- ScBN2 [Pmma]: LDA directional harmonic mean hole mass ⟨1/mh*⟩⁻¹ 0.666 m0
- TiO2 [P3221], -0.75% biaxial strain in the (0001) plane: PBEsol strain energy 0.562 meV per atom, mean in-plane stress σ∥ (positive = tensile) -0.505 GPa
- D023 Al3Hf: PBEsol mean atomic volume 17 Å3/atom
- 10H-SiC [P3m1], under uniaxial strain of +3.6% in the [1-100] direction, other dimensions fixed: Tersoff (force field) strain energy 19.47 meV per atom, uniaxial stress (tension positive) 16.37 GPa
- ScIn2Cu3O6 [C2/m]: MACE-MPA-0 (machine-learned potential) lowest ω_opt(Γ) (< 0 if imaginary) 76.14 cm⁻¹
- PdTe2 [P-3m1]: PBEsol (remark: without LO-TO splitting) highest phonon wavenumber at q = 0 (without LO–TO splitting) 185 cm⁻¹
- FeRbCl3 [P6_3/mmc], (0001) biaxial strain, ε∥ = +2%, ε⊥ = 0: HSEsol theoretical band gap Eg 2.9 eV
- ordered Zr0.5Ti0.5O2 [C2/m]: PBE mean atomic volume 13 Å3/atom
- GeInSbS4 [I-4m2]: SevenNet-l3i5 (machine-learned potential) lowest ω_opt(Γ) (< 0 if imaginary) -191.5 cm⁻¹
- Zr2Hf5C7 [C2/m], (100) biaxial strain, ε = -3%: PET-OMAD-S (machine-learned potential) mean atomic volume 12 Å3/atom
- ordered Zr0.4Ti0.6N [C2/m], +1.2% [001] uniaxial strain: PBE mean atomic volume 11 Å3/atom
- Mg2SbBr [R3m]: r2SCAN+rVV10 theoretical band gap Eg 0.0 eV
- Ba2ZrTiO6 [P4/mmm]: PBEsol (remark: doubtful: it includes the strain energy of another functional's geometry) E_f -3.3 eV per atom
- InGa5As5Sb [P3m1], -2.4% biaxial strain in the (0001) plane: GFN1-xTB (tight binding) mean atomic volume 24 Å3/atom
- WNb3C2 [Cm], under uniaxial strain of +1% in the [001] direction, other dimensions fixed: r2SCAN average distance from each atom to its closest neighbor 2.166 Å, minimum first-shell coordination distance d_min of C 2.139 Å, d_max from C to its first coordination shell 2.209 Å
- Pb4SSe3 [I4/mmm], +2.25% uniaxial strain along [001]: SCAN theoretical band gap Eg 0.5 eV